At the hybrid DFT (HSE06) level, Li2CaPbCl6 (space group R3) shows a theoretical widest gap near the Fermi level of 5.253 eV and a theoretical gap between filled and empty levels of 5.253 eV. According to DFT (r2SCAN), Mo2Sb3 (space group C2/m) has an energy of formation of 0.02 eV/atom.